First-principles data

[r2SCAN] amorphous InGaZnO4 cooled from the melt at 3 K/ps, In atom (neighbours O at 2.13, 2.15, 2.17, 2.25 and 2.38 Å; H at 1.92 Å; nearest metal Ga at 3.14 Å; 1.92 Å from the defect) at an O vacancy holding two H (charge +2; as one H on metal and a hydroxyl; the missing O was bonded to 3 In and 1 Zn; nearest metals In at 2.1 Å, In at 2.1 Å, In at 2.6 Å, Zn at 2.7 Å and Ga at 3.2 Å) (remark: such values missed their lab check, which had only other elements; a learned potential made the glass): ¹¹⁵In NMR quadrupolar coupling parameter C_Q = 183 MHz, η (EFG) = 0.69